First-principles data

tetragonal ordered Cd0.8Zn0.2Se (I-4), -2.4% biaxial strain in the (001) plane / r2SCAN / harmonic average of the effective mass of holes over crystal directions 0.237 mₑ / total energy per atom referenced to zero strain 5.448 meV per atom / mean in-plane normal stress in the tension-positive convention -1.258 GPa
trigonal CaCd3Se2Te2 (P3m1) / PBEsol / harmonic average of the effective mass of holes over crystal directions 0.396 mₑ